Simulation summary

| Compound | Space group | Case | Method | Remark | Result |
|---|---|---|---|---|---|
| Ga3Co4Mg | #166 | - | PET-OMat-S (machine-learned potential) | - | G_Hill 82.10 GPa; Young's modulus (Voigt–Reuss–Hill average) 209.3 GPa; C11 280.4 GPa; C12 102.2 GPa; C13 81.16 GPa; C33 303.2 GPa |
| InGaAlSb3 | I4mm | - | vdW-DF-cx | doubtful: it includes the strain energy of another functional's geometry | ΔE_f 0.0 eV atom⁻¹ |
| Al2B3N3As2 | #160 | in the unit cell of Al2B3N3P2 | r2SCAN+rVV10 | - | D(E) averaged from about 0.2 eV below to about 0.2 eV above E_F 0.121 states/eV per atom |
| Mo2Ti3C2N3 | #160 | at 8 GPa | AM05 | - | D(E) averaged from about 0.2 eV below to about 0.2 eV above E_F 0.427 states/eV per atom |
| CuAgNiCo | #25 | - | SevenNet-0 (machine-learned potential) | - | bulk modulus B 134 GPa |
| Fe3TiHfAs2 | #160 | - | MACE-MPA-0 (machine-learned potential) | - | cell volume per atom 14 Å³ per atom |
| Zn3NaKO4 | #8 | +0.75% biaxial strain parallel to (001) | DFT-PBEsol | - | cell volume per atom 13 Å³ per atom |
| GaHf4Se8 | #216 | - | SevenNet-0 (machine-learned potential) | - | longitudinal wave velocity of the polycrystalline aggregate 2.614 km s⁻¹; isotropic aggregate V_S 1.220 km s⁻¹; θ_D from elastic constants 139.1 K |
| Mo4S3 | #166 | - | r2SCAN+rVV10 | - | ρ 7.181 g/cc; average nearest-neighbor distance 2.428 angstrom; cell length a 3.110 angstrom; unit-cell parameter c 39.76 angstrom; mean radius of the first coordination shell around the molybdenum site 2.467 angstrom |
| ZrHf3S5Te3 | #156 | +2.4% biaxial strain parallel to (0001) | r2SCAN+D3(BJ) | - | energy difference ΔE with respect to the unstrained lattice 10.12 meV atom⁻¹; average in-plane normal stress (+ tensile, − compressive) 2.762 GPa |
| AgFr2Cl6 | #225 | at 4.5 GPa | DFT-r2SCAN | - | cell volume per atom 26 Å³ per atom |
| CuCo3 | #194 | - | AM05 | - | ΔE_f 0.1 eV atom⁻¹ |